Simulation summary

When AlTaSe₄ (space group P2/c) is calculated with r2SCAN, the DOS near E_F (about ±0.4 eV) is 0.139 states/eV per atom. When Nb6IrRh (space group Pm-3) is calculated with LDA, the DOS near E_F (about ±0.4 eV) is 0.833 states/eV per atom and the alloy formation enthalpy from the Pm-3n parent compounds Nb₃Rh and Nb₃Ir is 0.075 meV atom⁻¹. When Ni₂PtAg₃Bi₆ (space group R-3) ((0001) biaxial strain, ε = -0.5%) is calculated with optB88-vdW, the DOS near E_F (about ±0.4 eV) is 0.398 states/eV per atom. We ran LDA on Sc6AlGaSi4 (space group C2/m) (+0.8% biaxial strain in the (001) plane) and found that its DOS near E_F (about ±0.4 eV) is 0.586 states/eV per atom.